Computed values

amorphous indium gallium oxide with an atomic In:Ga ratio of 1:5, Ga atom (bonded to 4 O; 2.82 Å from the defect) at an O vacancy with two H 3.9 and 4.1 Å away (charge 0; as two H on metals; the missing O was bonded to 3 Ga; the metals nearest to the vacant site are Ga at 2.1 Å, Ga at 2.1 Å, Ga at 2.8 Å, Ga at 2.9 Å and Ga at 2.9 Å) by HSE06 on r2SCAN geometries (remark: such values missed their lab check; a learned potential made the glass; includes a lasting rearrangement of the glass) -> quadrupole coupling C_Q of ⁷¹Ga -15.8 MHz
amorphous Ga2O3, Ga atom (bonded to 4 O; 3.59 Å from the defect) at an O vacancy holding two H (charge +2; as one H on metal and a hydroxyl; the missing O was bonded to 3 Ga; nearest metals Ga at 1.7 Å, Ga at 2.1 Å, Ga at 2.9 Å, Ga at 3.3 Å and Ga at 3.4 Å) by r2SCAN meta-GGA (remark: such values missed their lab check; a learned potential made the glass) -> quadrupole coupling C_Q of ⁷¹Ga -12.0 MHz, field-gradient asymmetry η 0.68
amorphous gallium zinc oxide with an atomic Ga:Zn ratio of 1:1, Ga atom (bonded to 4 O at 1.81 to 1.87 Å), pristine, quenched model 4 by HSE06 on r2SCAN geometries (remark: such values missed their lab check; a learned potential made the glass) -> quadrupole coupling C_Q of ⁷¹Ga 7.5 MHz
amorphous gallium zinc oxide with an atomic Ga:Zn ratio of 5:1, Ga atom (bonded to 5 O; 3.18 Å from the defect) at an O vacancy (charge 0; the missing O was bonded to 2 Ga and 1 Zn; nearest metals Ga at 1.4 Å, Ga at 1.6 Å, Zn at 2.3 Å, Ga at 2.8 Å and Ga at 3.2 Å) by HSE06 on r2SCAN geometries (remark: such values missed their lab check; a learned potential made the glass) -> quadrupole coupling C_Q of ⁷¹Ga -11.9 MHz
amorphous Ga-Zn oxide (Ga:Zn = 2:1), Ga atom (with a share of the trapped electrons; neighbours O at 1.88, 1.94, 2.11 and 2.24 Å; nearest metal Ga at 2.46 Å; 1.87 Å from the defect) at an O vacancy (charge 0; the missing O was bonded to 3 Ga; nearest metals Ga at 1.5 Å, Ga at 1.9 Å, Ga at 2.2 Å, Ga at 3.1 Å and Zn at 3.4 Å) by HSE06 on r2SCAN geometries (remark: such values missed their lab check; a learned potential made the glass; includes a lasting rearrangement of the glass) -> quadrupole coupling C_Q of ⁷¹Ga 24.0 MHz, field-gradient asymmetry η 0.66
amorphous mixed oxide of indium, gallium and zinc in the atomic proportions 1:4:1, Ga atom (bonded to 4 O at 1.82 to 1.88 Å) (the 3rd highest in coupling of 3 such), pristine, quenched model 6 by HSE06 on r2SCAN geometries (remark: such values missed their lab check; a learned potential made the glass) -> quadrupole coupling C_Q of ⁷¹Ga -13.3 MHz